{"compound": "Ti2Pt9In", "space_group": "P4/mmm", "system": "neutral Pt vacancy (site 2 of 4), 24-atom cell", "method": "r²SCAN+SOC", "near-Fermi-level density of states (DOS, window half-width ≈ 0.4 eV) [states/eV per atom]": 0.388}
{"compound": "MgZrTa2O8", "space_group": "P2, monoclinic", "system": "neutral antisite magnesium on the tantalum sublattice (site 2 of 2), 24-atom cell, μ_i = μ_i(pure element)", "method": "MACE-MPA-0 (machine-learned potential)", "formation energy E_f [eV]": 8.8}
{"compound": "ordered Ga2.5Al0.5N2P", "space_group": "P3, trigonal", "system": "neutral vacancy on the phosphorus sublattice (next to 4 Ga), 36-atom cell, μ_i = μ_i(pure element)", "method": "DFT (LDA)", "remark": "doubtful: it includes the strain energy of another functional's geometry", "formation energy E_f [eV]": 2.6}
{"compound": "TiPdSi", "space_group": "P-62m", "method": "DFT-r2SCAN", "E_f [eV atom⁻¹]": -0.8}
{"compound": "ZrNbMn4", "space_group": "F-43m", "system": "neutral Mn-on-Zr antisite, 24-atom cell", "method": "DFT-HSE06", "near-Fermi-level density of states (DOS, window half-width ≈ 0.4 eV) [states/eV per atom]": 0.369, "spin polarization near E_F [%]": 12.77, "total spin moment per cell [Bohr magnetons]": 46.03, "largest atomic spin magnetic moment [Bohr magnetons]": 3.797}
{"compound": "MnFe2CoNi8", "space_group": "P4/mmm, tetragonal", "method": "r²SCAN+rVV10", "near-Fermi-level density of states (DOS, window half-width ≈ 0.4 eV) [states/eV per atom]": 0.564, "spin polarization near E_F [%]": -46.07, "largest atomic spin magnetic moment [Bohr magnetons]": 3.541}
{"compound": "FeZrAs2", "space_group": "P4/nmm, tetragonal", "method": "vdW-DF-cx", "near-Fermi-level density of states (DOS, window half-width ≈ 0.4 eV) [states/eV per atom]": 0.620}
{"compound": "Ca2BiF", "space_group": "P21/c", "system": "(100) surface, 8.8 Å film", "method": "BEEF-vdW", "valence band maximum below the vacuum level [eV]": 3.3}
{"compound": "Mn2ZnC", "space_group": "R3m, rhombohedral", "system": "(11-20) surface plane, thickness t = 5.6 Å", "method": "DFT-r2SCAN", "calculated VBM–CBM gap [eV]": 0.0}
{"compound": "HfSe3", "system": "selenium-site sulfur (3-fold site) in a sheet, 1 out of 48", "method": "DFT-PBEsol", "valence band maximum below the vacuum level [eV]": 5.2}
{"compound": "AgSO4", "space_group": "P-1, triclinic", "method": "rev-vdW-DF2", "near-Fermi-level density of states (DOS, window half-width ≈ 0.4 eV) [states/eV per atom]": 0.316}
{"compound": "CaHgI2", "space_group": "R-3m, rhombohedral", "system": "(11-20) surface plane, thickness t = 15.4 Å", "method": "DFT-HSE06", "calculated VBM–CBM gap [eV]": 4.0}
{"compound": "Hf2Te", "space_group": "C2/m, monoclinic", "system": "(100) surface plane, thickness t = 7.5 Å", "method": "DFT-HSE06", "near-Fermi-level density of states (DOS, window half-width ≈ 0.2 eV) [states/eV per atom]": 0.504}
{"compound": "ordered SnS1.5Se0.5", "system": "selenium-site antimony in a sheet, 1 out of 6", "method": "PET-OMat-S (machine-learned potential)", "substitution energy E_sub [eV]": 1.6}
{"compound": "Au4Cu4Ge", "space_group": "I4/mmm", "system": "(001) surface, 5.7 Å film", "method": "HISS", "remark": "doubtful", "near-Fermi-level density of states (DOS, window half-width ≈ 0.2 eV) [states/eV per atom]": 0.145}
{"compound": "AuAl", "space_group": "Pnma, orthorhombic", "method": "r²SCAN+SOC", "near-Fermi-level density of states (DOS, window half-width ≈ 0.2 eV) [states/eV per atom]": 0.212}